DFT results

r2SCAN-D4//ωB97X-D3(BJ) predicts that the electron-induced heterolytic cleavage BOCl → BCl⁺ + O⁻ in the gas phase (remark: not checked against measurements) has a minimum energy thermochemically required for the reaction at 0 K of 16.45 eV.
r2SCAN ΔSCF on r2SCAN+rVV10 geometries predicts that a surface Mo atom (bonded to O, H and 10 Mo; 1.2 Å below the adsorbate-free surface's top heavy atom; one of 5 alike) beside reacted trisilylamine (split into H6NSi3 (on Mo and O) and 3 × H (on Mo)) on (110) surface of molybdenum with a 2×1 superstructure of oxygen in threefold hollows at half-monolayer coverage (surface coverage 0.89 nm⁻²) (remark: its lab check passed, but had no case like this; other products may be lower) has a Mo 3d5/2 core-electron binding energy (CEBE) from EF on a scale anchored to one measured line of 228.01 eV, a XPS chemical shift of Mo 3d5/2 from the substrate component of 0.12 eV, a ΔBE_initial(Mo 3d5/2) vs. substrate peak of 0.23 eV and a final-state component of the Mo 3d5/2 CLS (referenced to the substrate line) of -0.11 eV.
B2GP-PLYP-D3(BJ)//ωB97X-D3(BJ) predicts that gaseous VOBr (name: bromooxovanadium) (remark: not checked against measurements; spin-contaminated) has an IE_v of 9.37 eV.
r2SCAN+rVV10 gives the reaction Si-O + H2O → Si-OH + H-O of one molecule with one Si-O bond in reduced-density amorphous SiO₂ (breaking one 1.63 Å bond picked so that both TS and product lie low in energy, where the target Si has 4 bonds to O and the outgoing O has 2 to Si meeting at 160°) (remark: barely checked against measurements; the glass is a bond-switching model; probably about 0.2 eV too low, to judge by coupled cluster on molecules) a reaction barrier measured from the free molecule and the empty glass of 0.46 eV and an activation energy relative to the molecule's lowest-energy state next to the bond of 1.02 eV.
HSE06-D3(BJ)//r2SCAN+rVV10 gives the reaction [C5H13O2Si]* + HfCp(NMe2)3 → NMe2* + [C5H13O2Si]Hf(C5H5)(NMe2)2* (HfCp(NMe2)3 = (cyclopentadienyl)tris(dimethylamido)hafnium) at a full inhibitor layer of trimethoxy(propyl)silane (bound by Si(nPr)(OMe)3 + H* → SiC5H13O2* + CH4O; 2.5 per nm²) on amorphous HfO₂ film surface with an areal OH density of 6.7/nm² (A = 1.19 nm² per cell) (remark: not checked against measurements; from a constrained structure, not a true saddle; one patch of a glass that a learned potential made) a saddle-point energy relative to the isolated reactants of 2.54 eV and an activation energy from the adsorbed state of 3.27 eV.
r2SCAN on HSE06 geometries predicts that interstitial F next to interstitial F in InGaZnO4 (P2/m) (Ga and Zn ordered in rows, charge -1, spin 1/2, about Cs symmetry, nucleus: In with 6 O at 2.15 to 2.24 Å, 4.58 Å from the atom with the most spin, mean of 2 alike) (remark: this charge is never the stable one) has a NQCC of ¹¹⁵In of 159 MHz and a spin-up minus spin-down electron count in the atom's Voronoi cell of 0.001 electrons.
r2SCAN+rVV10 on rev-vdW-DF2 geometries gives an ordered monolayer of the alkene C13H26 (Si-H* + R-CH=CH2 → Si-CH2CH2R*, R = undecyl) on (111) face of Si with one Si–H bond per top-layer atom (coverage 3.91 molecules nm⁻², 2 per surface cell) (remark: not checked against measurements) an average reaction energy per adsorbate (uncoated surface and gas as reference, negative = favourable) of -2.35 eV.
r²SCAN predicts that oxygen vacancy (V_O) in amorphous indium gallium zinc oxide with In:Ga:Zn = 3:1:2 (averaged over O sites coordinated by 1 In, 2 Ga and 1 Zn) (remark: a learned potential made the glass; not checked against measurements) has an energy relative to the mean O site, charge state +2 of -0.47 eV.
optB88-vdW//rev-vdW-DF2 gives MoO₂I₂ (C2/c, no. 15) (remark: not checked against measurements; has imaginary modes; its phonons are doubtful) an enthalpy of formation at 298 K, harmonic phonons, from solid Mo with O₂ gas at 1 bar and I2 gas at 1 bar of -1.439 eV atom⁻¹.
PBEsol + Boltzmann transport with a constant relaxation time predicts that GaNi₂Y₂ (Immm, no. 71) (r2SCAN-optimized geometry with lattice parameters a < b < c) (remark: the same calculation in r2SCAN missed its lab check on Hall coefficients for a constant mean free path; a component's sign depends on the scattering that is assumed; so anisotropic that a polycrystal's value can lie far from the mean) has an ordinary Hall coefficient R0 at 295 K in a weak field parallel to a (negative for electron-like carriers) of 0.344 ×10⁻¹⁰ m³/C, a normal Hall coefficient at 295 K (low field along b, negative for n-type conduction) of 4.07 ×10⁻¹⁰ m³/C, a weak-field ordinary Hall constant at 295 K for a c-axis field (positive if hole-like) of 3.33 ×10⁻¹⁰ m³/C and a direction-averaged initial slope dρ_H/dB of the ordinary Hall resistivity at 295 K (negative if electron-like) of 2.58 ×10⁻¹⁰ m³/C.
r²SCAN gives a regular Si-Si bond plus added oxygen in the near-interface region of SiO₂-covered Si(001) (model 3) (z = 1.6 Å into Si, with z = 0 at interface 1) (remark: one site in one model; a metastable level in HSE06; the defect moves or rebonds away from this site; the same calculation in HSE06 missed its lab check) a defect level (+2/+1) above EV of silicon of 0.10 eV.
rev-vdW-DF2 predicts that an ordered monolayer of the alkyne C6H10 (R-C≡CH → RCC* + ½ H2, R = butyl) on unmodified tungsten (110) (remark: not checked against measurements; a small difference, which magnifies errors) has a reaction energy per additional molecule as coverage goes from 3.54 to 4.04 nm⁻² (negative if favourable) of -3.0 eV and a reaction energy per additional molecule as coverage goes from 4.04 to 4.72 nm⁻² (negative if favourable) of -3.8 eV.
r2SCAN+rVV10 gives a 5-layer stack of WS2 in AbA BcB CaC AcA CbC stacking (bottom-up stacking notation, uppercase anions) a lattice constant a (taken from the isolated layer and kept fixed) of 3.173 angstrom.
PBEsol on rescaled r2SCAN geometries predicts that cleavage on the (111) plane of NiSi₂ (nickel disilicide) (Fm3̄m, no. 225) (C1 (fluorite) structure, split across an interplanar gap of 1.55 Å, exposing silicon on each side) (remark: not checked against measurements) has a relaxed cleavage energy (sum over both faces, 1×1 cell) of 2.48 J/m², an unrelaxed work of separation (both surfaces combined) of 2.59 J/m² and a σ_max of the rigid traction–separation curve (estimated at the r²SCAN peak position) of 23.2 GPa.
r2SCAN+rVV10//rev-vdW-DF2 predicts that CH on Si/Ti-terminated Ti₅Si₃(0001) (remark: the same calculation in rev-vdW-DF2 missed its lab check; run without spin, with rev-vdW-DF2's change with spin added; the program warned about an electronic state) has a formation energy relative to CH₄(g) and H₂(g) of 0.34 eV.
GGA-PBEsol predicts that Nd-doped tetragonal (P42/nmc) ZrO₂ with Nd on 18.8% of cation sites and compensating vacancies on 4.69% of O sites (stress-free, Zr₂₆Nd₆O₆₁ SQS supercell, one configuration) (remark: the same calculation in r2SCAN+rVV10 missed its lab check; the tetragonal cell is distorted, and is tetragonal only on average; nearer to cubic than to tetragonal) has a mean static relative permittivity at constant strain of 34.4, a lowest principal static κ at fixed strain of 30.5, an intermediate principal clamped static permittivity ε^S of 34.3 and a largest principal static εr at constant strain of 38.3.
HSE06 on r2SCAN geometries gives an H atom (neighbours Ga at 1.57 Å (which has 3 O), Ga at 2.08 Å (4 O); nearest O at 2.53 and 2.67 Å) at an O vacancy holding one H (charge 0; as H on metal; the missing O was bonded to 3 Ga; nearest metals Ga at 1.7 Å, Ga at 2.2 Å, Ga at 2.4 Å, Ga at 3.1 Å and Zn at 3.5 Å) in amorphous gallium zinc oxide with an atomic Ga:Zn ratio of 5:1 (remark: a learned potential made the glass; this form is never the stable one in HSE06) a spin-up minus spin-down s-electron count in the atomic PAW sphere of 0.029 electrons.
r2SCAN+rVV10 gives a shorted capacitor of wurtzite Al0.67Sc0.33N (0001) on Pt(111) and under Al(111) (8 cation planes thick, ordered alloy with zigzag chains of the rarer cation, fcc Pt and fcc Al strained to fit the film, abrupt single-domain model, at the bottom electrode) (remark: this method missed its lab check; an electrode reconstructed; includes any change in the interface's bonding) an n-type Schottky barrier for P away from the electrode relative to P toward it of -0.53 eV, a Φn(P away from electrode) − Φn(P toward electrode), scaled to a thick film of -0.52 eV and an effective screening length of the electrodes of -0.022 angstrom.
r2SCAN with HSE06 band edges + a polaron self-interaction correction gives a Hᵢ center in ζ-diniobium pentoxide (remark: a lower state may be missing; not checked against measurements) a ZPL for capture of a valence-band hole (initial charge state 0) of 3.54 eV, a relaxation energy for hole capture in charge state 0 of 0.55 eV, an average phonon energy for hole capture in charge state 0 of 93 meV, a lower bound to the Huang-Rhys S factor for hole capture at a centre in charge state 0 of 5.9, a crossing-point barrier for nonradiative multiphonon hole capture by the center in charge state 0 of 4.06 eV and a PL FWHM (300 K, hole capture, initial charge 0) of 0.55 eV.
optB88-vdW//r2SCAN+rVV10 predicts that the reaction [C2H3O2]* + Ru(dmpd)2 → dmpd* + [C2H3O2]Ru(dmpd) (Ru(dmpd)2 = bis(2,4-dimethylpentadienyl)ruthenium) at a full inhibitor layer of acetic acid (bound by AcOH + NH2* → C2H3O2* + NH3; 4.3 per nm²) on NH₂/NH-terminated amorphous Si₃N₄ (4.3 NH₂/nm², 4.3 NH/nm²) (A = 1.16 nm² per cell) (remark: not checked against measurements; from a constrained structure, not a true saddle; its edge-sharing tetrahedra may be unusually reactive; one patch of a glass that a learned potential made; the slab has a lower form) has a saddle-point energy relative to the isolated reactants of 4.55 eV and an activation energy from the adsorbed state of 5.58 eV.
r²SCAN gives an O atom (bonded to 3 In; 2.50 Å from the defect) at interstitial H (charge -1; as a hydroxyl; nearest metals In at 2.5 Å, Zn at 2.6 Å, In at 2.7 Å, In at 2.7 Å and In at 3.0 Å) in amorphous In-Ga-Zn oxide (In:Ga:Zn = 4:1:1) (remark: not checked against measurements; a learned potential made the glass; it may ionize in a larger cell; metals trap two of the electrons, and in HSE06 such forms are almost never as stable as charge +1; without the cell's charged background, about 0.2 eV higher per unit of positive charge; with the core hole its sign may differ) an initial-state O 1s binding energy relative to the average for oxygen in the defect-free film of -0.69 eV and a change in the atom's initial-state O 1s binding energy on introducing the defect of -0.02 eV.
optB88-vdW//rev-vdW-DF2 gives WSi₂(s) formation via W(CO)₆(g) + 4 SiH₃Cl(g) → WSi₂(s) + 2 SiCl₂(g) + 6 CO(g) + 6 H₂(g) (remark: this method missed its lab check, putting depositions too far uphill) an electronic contribution to the reaction energy of 6.68 eV, a free energy change of the reaction at 200 °C, 1 bar of each gas of 0.51 eV, a free energy change of the reaction at 300 °C, 1 bar of each gas of -0.64 eV and a free energy change of the reaction at 400 °C, 1 bar of each gas of -1.80 eV.
HSE predicts that the Cl_O defect in a-In-Ga-Zn-O with a cation ratio of In:Ga:Zn = 1:2:1 (O site with Ga–O = 1.86 Å and In–O = 2.06, 2.16 Å before defect formation, EF = E_CBM, chemical potentials from ½Cl₂ and ½O₂) (remark: a learned potential made the glass; not checked against measurements; one site in one model; may include the glass's own relaxation; the ion has left its site, so it's more like an interstitial near a neutral vacancy) has a formation energy in charge state -1 of 2.33 eV.
rev-vdW-DF2 predicts that an ordered monolayer of the alcohol C8H18O (R-OH → RO* + H*, R = octyl, H* on a surface anion) on pristine Cu₂O(111) (coverage 4.84 molecules nm⁻², 3 per surface cell) (remark: this kind of calculation missed its lab check; such changes were mostly too negative; a non-stoichiometric surface may be more stable; not every molecule is bonded to the surface; protons moved, so the layer isn't quite the equation's product; includes a rearrangement of the surface) has a work function shift relative to the uncoated surface, from the vacuum potential step in the absence of band bending of -1.76 eV.
r²SCAN gives the Cu adatom on fcc Cu(210) (ideal cut) (remark: not checked against measurements; this ideal face wouldn't be stable in equilibrium) an attempt frequency ν0 (Vineyard) along [001] of 32 THz and an absolute value of the imaginary vibrational frequency at the transition state, along [001] of 1.2 THz.
RPBE//rev-vdW-DF2 gives the reaction Al(CH3)2* → Al(CH3)* + CH3* on Ni(111) (remark: this method puts whole depositions too far uphill) a reaction energy E_rxn, non-interacting separate adsorbates of -0.34 eV.
r2SCAN-D4//ωB97X-D3(BJ) predicts that dissociative electron ionisation of an isolated CrO₂F₂ molecule giving neutral CrOF₂, O⁺ and 2 outgoing electrons (remark: not checked against measurements; the double hybrid and the other functionals disagree) has a minimum energy thermochemically required for the reaction at 0 K of 18.47 eV.
rev-vdW-DF2 on r2SCAN+rVV10 geometries gives the reaction Si-O + HCl → Si-Cl + H-O of one molecule with one Si-O bond in Si₂N₂O (amorphous) (attack at Si bearing 3 O and 1 N, leaving O 2-fold coordinated by Si with a 120° bond angle, one 1.63 Å bond chosen for low TS and product energies) (remark: barely checked against measurements; a learned potential made the glass; probably about 0.2 eV too low, to judge by coupled cluster on molecules; the attacked bond doesn't fully break) a reaction barrier measured from the free molecule and the empty glass of 0.39 eV and an activation energy relative to the molecule's lowest-energy state next to the bond of 0.38 eV.
HSE gives O_ads on free-standing monolayer puckered SnS (remark: such sites, shapes and spins missed their lab check) a height of oxygen above the surface atomic plane of the 2D layer (charge state +1) of 1.25 angstrom, a QB(O) at q = +1 of -1.25 e, a total magnetic moment (spin only) in charge state 0 of 0.0 μ_B, a minimum O–Sn distance for defect charge 0 of 1.92 angstrom, a height of oxygen above the surface atomic plane of the 2D layer (charge state 0) of 1.27 angstrom and a QB(O) at q = 0 of -1.26 e.
r2SCAN+rVV10 predicts that an isolated slab with 8 metal-atom layers built from bulk ferroelectric Pca21 ZrO₂ in the (101) orientation (bulk polarization along c, 1×2 supercell, OH⁻ on the positive termination and H⁺ on the negative one, each at a coverage of 1 per 74 Å² cell) (remark: not checked against measurements) has a cation interlayer relaxation Δd_7,8 vs. bulk (counted from the P+ surface) of -10.8 %.
harmonic transition-state theory on rev-vdW-DF2 gives MoF₅(a) + Si(a) → MoF₄(a) + SiF(a) on Mo₃Si(110) (Si-terminated) (remark: this method missed its lab check on barriers; a bond is so stretched that an adsorbate may be little more than its pieces; the path may rise further; only an estimate, as no saddle converged) a log10 of the reverse rate constant in s⁻¹ at 300 °C, per site at unit coverages of -1.1.
r2SCAN+rVV10 gives the band of the umbrella of CH3 bonded to N (6 modes per cell) at the reacting site after the step O-H* + Hf(NMe2)4 → O-Hf(NMe2)3* + HNMe2 on Ge(100)-(2×1), with one OH and one H on each dimer, and every OH on the same side of the row (1.3 nm² cell) (remark: not checked against measurements; this method's intensities are noisy on Si and Ge, and weak ones by twofold or more; the product may have lower forms) an out-of-plane IR intensity per cell of 3.2 km/mol.